Nb$_2$V$_5$Mo$_4$ in P-1
functional: r2SCAN
CIELAB lightness L*: 82
colour parameter a*: 0.00
CIELAB yellow-blue coordinate b*: 3
CIELAB chroma C*: 3

ordered Ba$_{0.5}$Sr$_{0.5}$Sn$_2$ in F-43m
functional: r2SCAN
C$_{abs}$/V of a small sphere in water (400–700 nm): 22 μm²/μm³
C$_{abs}$/V of a small sphere in water (700–1350 nm): 2.6 μm²/μm³

C2H6MgO6 in Pbca
functional: r2SCAN+rVV10
V$_{zz}$(Mg): -0.46 ×10²¹ V/m²
EFG asymmetry (Mg): 0.79
Mg quadrupolar coupling magnitude: 2.23 MHz
highest nuclear quadrupole resonance frequency of magnesium: 0.611 MHz
V$_{zz}$(C): 4.44 ×10²¹ V/m²
EFG asymmetry (C): 0.49

Ni$_2$Mn$_3$Ti(PO$_4$)$_6$ in P1
functional: r2SCAN+U
average QTAIM charge of Ni: 1.46 e
average QTAIM charge of Mn: 2.04 e
average QTAIM charge of Ti: 2.49 e
average QTAIM charge of P: 3.90 e
average QTAIM charge of O: -1.46 e

Sc$_3$MnNi$_8$ in R3m
functional: r2SCAN
average QTAIM charge of Sc: 1.53 e
average QTAIM charge of Mn: 0.52 e
average QTAIM charge of Ni: -0.64 e

BaNi$_2$Sb$_2$ in I4/mmm
functional: r2SCAN
C$_{abs}$/V of a small sphere in water (400–700 nm): 23 μm²/μm³
C$_{abs}$/V of a small sphere in water (700–1350 nm): 7.6 μm²/μm³

Rb$_2$NpPuO$_6$ in Fm-3m
functional: r2SCAN+U
mean atomic volume: 16.1 Å³/atom

CsTlNbBr$_6$ in C2/c
functional: r2SCAN+rVV10
electron effective mass for density of states calculations: 6.4 m₀
effective density of states in the conduction band at 300 K: 4e+20 cm^-3
splitting between the lowest CB and the next like-spin CB: 0.00 eV
energy of the opposite-spin conduction band minimum above the CBM: 0.47 eV
hole effective mass: 3.9 m₀
hole DOS effective mass: 2.6 m₀

Fr$_2$LiLuI$_6$ in Fm-3m
functional: r2SCAN+rVV10
V$_{zz}$(Fr): 0.00 ×10²¹ V/m²
V$_{zz}$(Li): 0.00 ×10²¹ V/m²
V$_{zz}$(Lu): 0.00 ×10²¹ V/m²
V$_{zz}$(I): 19.5 ×10²¹ V/m²
EFG asymmetry (I): 0.00
I quadrupolar coupling magnitude: 324 MHz

Li$_8$ReO$_6$ in R-3
functional: r2SCAN
formation energy: -1.95 eV atom⁻¹

SrMnRuP$_2$ in I-4m2
functional: r2SCAN
Sr 4d PDOS at E$_F$ (states/eV/Sr atom): 0.22
Mn 3d PDOS at E$_F$ (states/eV/Mn atom): 0.59
Ru 4d PDOS at E$_F$ (states/eV/Ru atom): 0.76
P 3p PDOS at E$_F$ (states/eV/P atom): 0.26

C$_{10}$H$_{12}$N$_2$O$_7$ in P1
functional: r2SCAN+rVV10 shifted to the HSE06 gap
refractive index in the long-wavelength limit: 1.68
optical permittivity ε$_{opt}$: 2.82
optical constant n at 589 nm: 1.71
Δn(λ → ∞): 0.309
refractive-index anisotropy at 589 nm: 0.337
constringence: 32